Simulation summary

The (001) face of CaNi2Ge2 (I4/mmm, #139) (alternate slab termination, spin-restricted) was studied in r2SCAN meta-GGA, where its vacuum work function equals 2.39 eV.
Within DFT (PBEsol), V3CP (Cmcm) is found to have a formation energy of -0.80 eV/atom.
Within HSE06 hybrid DFT, BaSi6N8 (Imm2, #44) is found to have a calculated band gap E_g of 4.52 eV.
Within HSE06 hybrid DFT, Na3SbTe3 (P213, #198) is found to have a calculated minimum direct band gap of 2.17 eV.
Zr15VO32 (P1) was studied in r²SCAN+U, where its ρ equals 5.69 g cm⁻³ and its ΔE vs. competing phases equals 16 meV/atom.
Within r2SCAN meta-GGA, the (11-20) face of BaMg2RhH8 (P-3m1, #164) is found to have a γ_surf of 0.31 J m⁻².
Within r2SCAN meta-GGA, Ag2BeGeS4 (I-4, #82) is found to have a bulk modulus of 71 GPa.
Pt3In4 (R-3m, #166) was studied in r2SCAN meta-GGA, where its volume equals 21.1 A^3/atom.